With HSE06 hybrid DFT, we obtain for a missing oxygen atom near the interface of o-Hf0.5Zr0.5O2(100) on a-Al2O3 (1.9 Å deep in the a-Al2O3 layer measured from interface 2, bonded to 3 Al) (remark: one site in one model; a metastable level; not converged with the cell's size; a lower structure may be missing; this method missed its lab check; includes rebonding) an ε_vert(+1 → +2) − E_VBM(orthorhombic Hf0.5Zr0.5O2) of 0.93 eV, a relaxation energy after the vertical transition from charge +1 to +2 of 3.74 eV and a ΔQ between the relaxed geometries of charge states +2 and +1 of 16.5 amu^½ Å.